Computed values

Si₂H₆ adsorption on fluorinated bixbyite In₂O₃(111), bridging F coverage 3.4 nm⁻², adsorbed without dissociation, 0.56/nm²; r²SCAN+rVV10 (remark: at best metastable, as a reacted form is lower in r2SCAN+rVV10; a bond of the surface opens); E_vac(after adsorption) − E_vac(before adsorption): -0.13 eV
Si2H6 adsorbed on hydroxylated wurtzite ZnO(0001), with 5.6 bridging OH per nm², coverage 0.92 per nm², intact; r²SCAN+rVV10 (remark: the slab has an unscreened polarization field; at best metastable, as a reacted form is lower in r2SCAN+rVV10; a bond of the surface opens); E_vac(after adsorption) − E_vac(before adsorption): 1.12 eV